DFT results

Within DFT-HSE06, the Sn_Si defect in low quartz (SiO2) (spin-polarized, total moment 0 μB at charge state 0 and 1 μB at charge state -1) (remark: the same atoms are lower as another defect) is found to have a transition level above valence band (0/-1) of 6.23 eV and a transition level below conduction band (0/-1) of 1.59 eV.
Within r²SCAN+rVV10, free-standing 2H-WSe2 monolayer with an adsorbed F atom (remark: such values missed their lab check) is found to have a transition level above valence band (+1/0) of -0.04 eV, a transition level below conduction band (+1/0) of 1.74 eV, a transition level relative to the vacuum level (+1/0) of -5.38 eV, a transition level above valence band (0/-1) of 0.56 eV, a transition level below conduction band (0/-1) of 1.14 eV and a transition level relative to the vacuum level (0/-1) of -4.78 eV.